First-principles data

Task: estimate the r2SCAN result for a neutral Ga-site vacancy (VGa) (site 3 of 8) in Ga8P3As4Sb in Pm, monoclinic (32-atom host supercell).
Answer: theoretical widest gap in the density of states around EF 0.526 eV and theoretical energy gap between occupied and unoccupied states 0.000 eV

Task: estimate the PBEsol+U result for a neutral U-site vacancy (VU) in K2UO4 in I4/mmm, tetragonal (35-atom host supercell).
Answer: theoretical widest gap in the density of states around EF 2.575 eV and theoretical energy gap between occupied and unoccupied states 0.000 eV